Computed values

We ran r2SCAN+rVV10 on rescaled r2SCAN geometries on the bound P–vacancy pair, with the vacancy on the Nb site, in NbSi$_2$ (P6$_2$22, #180) (P coordinated by 4 Nb and 9 Si, host Si displaced from the lattice sites) (remark: not checked against measurements) and found that its binding energy of interstitial phosphorus to the vacancy excluding ZPE (positive for attraction) is 2.41 eV and its zero-point-corrected vacancy binding energy E$_{bind}$ of interstitial P (ZPE from r2SCAN, positive when binding is favorable) is 2.43 eV. When the bound P–vacancy pair, with the vacancy on the Zr site, in ZrN (Fm-3m, #225) (P coordinated by 1 N) is calculated with PBEsol on rescaled r2SCAN geometries (remark: not checked against measurements), the binding energy of interstitial phosphorus to the vacancy excluding ZPE (positive for attraction) is 3.02 eV and the zero-point-corrected vacancy binding energy E$_{bind}$ of interstitial P (ZPE from r2SCAN, positive when binding is favorable) is 3.04 eV. We ran r2SCAN+rVV10 on rescaled r2SCAN geometries on P trapped at a vacancy of Si in WSi2 (I4/mmm) (P next to 5 W and 9 Si) (remark: not checked against measurements) and found that its binding energy of interstitial phosphorus to the vacancy excluding ZPE (positive for attraction) is 8.26 eV and its zero-point-corrected vacancy binding energy E$_{bind}$ of interstitial P (ZPE from r2SCAN, positive when binding is favorable) is 8.28 eV. When the bound P–vacancy pair, with the vacancy on the Ti site, in TiSi (Pnma, #62) (P coordinated by 2 Si and 6 Ti, one Si atom displaced from its own site onto the Ti sublattice) is calculated with DFT-r2SCAN (remark: not checked against measurements), the binding energy of interstitial phosphorus to the vacancy excluding ZPE (positive for attraction) is 2.80 eV and the E$_{bind}$(P_i–vacancy) incl. ZPE (attraction positive) is 2.81 eV. We ran DFT-r2SCAN on the bound P–vacancy pair, with the vacancy on the C site, in WC (P-6m2, #187) (P coordinated by 6 W and 8 C) (remark: not checked against measurements; the small cell strains the interstitial, raising its energy) and found that its binding energy of interstitial phosphorus to the vacancy excluding ZPE (positive for attraction) is 7.44 eV and its E$_{bind}$(P_i–vacancy) incl. ZPE (attraction positive) is 7.44 eV. When the bound P–vacancy pair, with the vacancy on the Si site, in Ni$_3$Si (Pm-3m, #221) (P coordinated by 12 Ni) is calculated with DFT-r2SCAN (remark: not checked against measurements; the small cell strains the interstitial, raising its energy), the binding energy of interstitial phosphorus to the vacancy excluding ZPE (positive for attraction) is 6.01 eV and the E$_{bind}$(P_i–vacancy) incl. ZPE (attraction positive) is 6.05 eV.